{"compound": "ordered In0.25Ga0.25Al0.5N", "space_group": "P-42m", "system": "Si substituting for Al (Si_Al), 1 in 8", "method": "PET-OMat-S (machine-learned potential)", "substitutional energy [eV]": 0.87}
{"compound": "AlAs6Ga2In3", "space_group": "P-4m2", "system": "Ge substituting for As (Ge_As) (site 2 of 3), 1 in 12", "method": "SevenNet-l3i5 (machine-learned potential)", "substitutional energy [eV]": 0.73}
{"compound": "FKNb4O5", "space_group": "P4/mmm", "system": "N substituting for O (N_O) (4-fold site), 1 in 15", "method": "PBEsol", "substitutional energy [eV]": 2.30}
{"compound": "ordered Mg0.375Zn0.625O", "space_group": "Pm", "system": "F substituting for O (F_O) (site 2 of 8), 1 in 16", "method": "PBEsol", "substitutional energy [eV]": 0.45}
{"compound": "In3GaAs4", "space_group": "R3m", "system": "Hg substituting for Ga, 1 in 4", "method": "PET-OMat-S (machine-learned potential)", "substitutional energy [eV]": 1.03}
{"compound": "InGa2Al2Sb5", "space_group": "R3m", "system": "Sn substituting for Sb (next to 1 Al and 3 Ga), 1 in 20", "method": "PBE", "substitutional energy [eV]": 0.73}
{"compound": "Ag3AuMg4", "space_group": "Im-3m", "system": "Cu substituting for Mg (Cu_Mg), 1 in 16", "method": "PBEsol", "remark": "doubtful", "substitutional energy [eV]": 0.90}
{"compound": "4H-CSi", "space_group": "P6_3mc", "system": "P substituting for C (P_C) (site 1 of 2), under -1.6% of biaxial strain in the (0001) plane, 1 in 16", "method": "PET-OMat-S (machine-learned potential)", "substitutional energy [eV]": 2.48}
{"compound": "IrZr2", "space_group": "I4/mcm", "system": "Ag substituting for Ir (Ag_Ir), 1 in 8", "method": "PET-OMAD-S (machine-learned potential)", "substitutional energy [eV]": 2.01}
{"compound": "Ga3Li", "space_group": "Pm-3m", "system": "Hf substituting for Li (Hf_Li), 1 in 8", "method": "MS2", "remark": "doubtful: it includes the strain energy of another functional's geometry", "substitutional energy [eV]": -0.79}
{"compound": "Al2NbRu4Ti", "space_group": "R-3m", "system": "Hf substituting for Nb (Hf_Nb), 1 in 4", "method": "PET-MAD-S 1.6 (machine-learned potential)", "substitutional energy [eV]": -0.16}
{"compound": "SSeW", "space_group": "C2/m", "system": "P substituting for S (P_S) (site 1 of 2), 1 in 8", "method": "RPBE", "remark": "doubtful: it includes the strain energy of another functional's geometry", "substitutional energy [eV]": 1.65}
{"compound": "B2 AlNi", "space_group": "Pm-3m", "system": "Zn substituting for Al (Zn_Al), 1 in 16", "method": "AM05", "remark": "doubtful: it includes the strain energy of another functional's geometry", "substitutional energy [eV]": 0.80}
{"compound": "SiGe7", "space_group": "Amm2", "system": "B substituting for Ge (site 2 of 5), 1 in 28", "method": "PBE", "remark": "doubtful", "substitutional energy [eV]": 0.91}
{"compound": "MoSeTe", "space_group": "P6_3mc", "system": "Bi substituting for Te (Bi_Te), 1 in 8", "method": "LDA", "remark": "doubtful: it includes the strain energy of another functional's geometry", "substitutional energy [eV]": 1.35}
{"compound": "MgMnTe2", "space_group": "P-4m2", "system": "In substituting for Mg (In_Mg), 1 in 8", "method": "RPBE", "remark": "doubtful: it includes the strain energy of another functional's geometry", "substitutional energy [eV]": 1.54}